Formula, Space group, Case, Method, Remark, Result
CdZn5S6, Pmm2, -, r²SCAN, without LO-TO splitting, top optical phonon 335 cm⁻¹
InGa2N3, "Imm2, #44", -, r²SCAN, -, lowest optical phonon at the zone centre (negative if imaginary) 129.5 cm⁻¹; mean lattice thermal conductivity at 300 K 81.05 W/(m K); mean lattice thermal conductivity at 300 K with a single isotope of each element 89.37 W/(m K)
SrIr2B2N, I4/mmm, at 5 GPa, GGA-PBEsol, without LO-TO splitting, top optical phonon 1218 cm⁻¹
Na2SrS2, "P-3m1, #164", -, PET-MAD-S 1.6 (machine-learned potential), without LO-TO splitting, top optical phonon 234 cm⁻¹
monoclinic As2Te3, -, "uniaxially strained by -4.5% along [001], zero transverse strain", r2SCAN+D3(BJ), -, "energy relative to the unstrained cell 9.133 meV/atom; uniaxial stress, positive in tension -2.336 GPa"
GaO, P63mc, -, GFN1-xTB (tight binding), -, volume 15.1 Å³ per atom
NiAsS4, "C2/m, #12", -, MS-PBEl, -, density of states within about 0.2 eV of the Fermi level 0.539 states/eV per atom
LiLu2TaO6, "P2_1/c, #14", with the lattice vectors of LiLa2TaO6, HSE, -, computed band gap 5.53 eV
AgNiAu3Sn, R3m, -, PET-OMat-S (machine-learned potential), doubtful: the cell and its end members may not have kept one structure, energy of mixing from AgNi4Sn and AgAu4Sn in the F-43m structure 15.69 meV/atom
Zn2PbSeS3, "Cm, #8", -, SCAN+rVV10, -, volume 23.2 Å³ per atom
Sb3AsO2S4, "Cm, #8", -, rVV10, -, energy of formation -0.63 eV per atom
Ti2Pt2GeSn, "R3m, #160", -, rev-vdW-DF2, -, volume 19.1 Å³ per atom
Mo2Al, "P-3m1, #164", -, SevenNet-l3i5 (machine-learned potential), -, volume 15.3 Å³ per atom
InAu2Sb, R-3m, -, GGA-PBEsol, -, energy of formation -0.08 eV per atom
CuAlSTe, Cc, -, HSE, -, computed band gap 2.49 eV
Cs2LiAlCl6, Fm-3m, -, PET-OMAD-S (machine-learned potential), -, lowest optical phonon at the zone centre (negative if imaginary) 59.10 cm⁻¹